DFT results

beta-N4Si3, C_Si–Ge_Si center, charge +1, C1 symmetry, local vibrational mode: the highest of 2 by r2SCAN => harmonic wavenumber 1276 cm-1, harmonic wavenumber (¹³C in place of ¹²C at the defect's C) 1245 cm-1, harmonic wavenumber (¹⁵N in place of ¹⁴N at an N 1.38 Å from the defect's C) 1269 cm-1
beta-F3Y, Sn_Y by r2SCAN with HSE06 band edges (remark: the host's gap may be too narrow; this method missed its lab check) => transition level above valence band (+1/-1) 4.97 eV, transition level below conduction band (+1/-1) 5.29 eV
sinoite (N2OSi2), O_N–H_i center, charge +1, spin 1/2, about C1 symmetry, nucleus: N with 3 Si at 1.69 to 1.75 Å, 2.53 Å from the atom with the most spin by HSE06 (remark: this charge is never the stable one) => principal ¹⁴N hyperfine value (smallest in size) 5.04 MHz, principal ¹⁴N hyperfine value (middle in size) 5.05 MHz, principal ¹⁴N hyperfine value (largest in size) 11.0 MHz, core-polarization part of the isotropic ¹⁴N hyperfine coupling -1.69 MHz
Al3Nb (I4/mmm), random substitution of niobium by aluminum, 3.1 point defects per 100 sites of the D0₂₂ lattice, corresponding to 12% of the niobium sites by PBEsol => density of states at the Fermi level 0.24 states/(eV atom)
trimethylsilylated α-cristobalite SiO2(101) (2.4 OSiMe3/nm², 2.4 OH/nm²), C atom (in C5H2F6O2; bonded to 2 C and O) of reacted hexafluoroacetylacetone (enol) (turned into C6H5F6O2 (with CH3 from the slab, on Si)), adsorption density 0.61 nm⁻² by r2SCAN on r2SCAN+rVV10 geometries (remark: one of several forms of this termination; other products may be lower) => Bader charge of C (ground state) 0.43 e, Bader charge of C (with the core hole, counting its charge) -0.55 e, adsorbate's gain of Bader electrons with the core hole (which overstates the charge transfer) 0.19
low-density a-InGaZnO4 model with ρ = 5.24 g·cm⁻³, O atom (neighbours Ga at 1.85 Å (which has 4 O), Ga at 1.88 Å (4 O), In at 2.23 Å (5 O); 2.75 Å from the defect) at interstitial H (charge -1; as H on metal; nearest metals In at 1.7 Å, Ga at 2.7 Å, Zn at 3.0 Å, Zn at 3.3 Å and Ga at 3.5 Å) by r2SCAN (remark: not checked against measurements; a learned potential made the glass; usually not the lowest form at this charge; without the cell's charged background, about 0.2 eV higher per unit of positive charge; with the core hole its sign may differ) => initial-state O 1s binding-energy shift (relative to its element's mean in the defect-free film) 0.33 eV, initial-state O 1s binding-energy shift (relative to the same atom without the defect) -0.39 eV
gas-phase dissociative electron attachment e⁻ + MoCp(NO) → MoCp + NO⁻ by PBE0-D3(BJ)//ωB97X-D3(BJ) (remark: not checked against measurements; a ground state's spin is unsure) => thermochemical threshold energy at 0 K 3.30 eV
elementary step RuH(PF3)4* + * → Ru(PF3)4* + H* on RuAl(100) with Al termination by harmonic transition-state theory on optB88-vdW//rev-vdW-DF2 (remark: the same calculation in rev-vdW-DF2 missed its lab check on barriers; only an estimate, as no saddle converged) => log10 of the forward rate constant in s⁻¹ (200 °C) 12.9, log10 of the forward rate constant in s⁻¹ (300 °C) 12.9, log10 of the forward rate constant in s⁻¹ (400 °C) 12.9, log10 of the backward rate constant in s⁻¹ (300 °C, per site at unit coverages) 7.4